Calculations on a regular germanium-germanium bond close to the Ge(001)/nitrided GeO2 interface (1.1 Å into the Ge from interface 2, total charge 0, reaction: among the atoms of Ge-Ge + NH3, a step that breaks Ge-N, Ge-Ge and N-H and forms Ge-H, Ge-H, Ge-O and Ge-N) with RPBE (remark: one path at one site in one model; an end point may not be fully relaxed; the path dips below its start; not checked against measurements) yield an initial-state energy, E_IS, with the lone neutral site and NH3 in the gas phase as the energy zero of 1.37 eV.